DFT results

gas-phase protolysis Pt(MeCp)(CH3)3 + CH3CH(CH3)OH → Pt(CH3CH(CH3)O)(MeCp)(CH3)2 + CH4 | ωB97X-D3(BJ) | Pt-O distance (new bond in the first product): 2.00 Å | Pt-O Mayer bond order (new bond in the first product): 0.72 | Hirshfeld charge on the Pt in the first product: 0.54 e | H-C distance (new bond in the second product): 1.10 Å | H-C Mayer bond order (new bond in the second product): 1.00
gaseous PtO2⁻, doublet, anion of: platinum dioxide | ωB97X-D3(BJ) | Pt-O distance (center to ligand): 1.750 Å | O-Pt-O angle: 170 degrees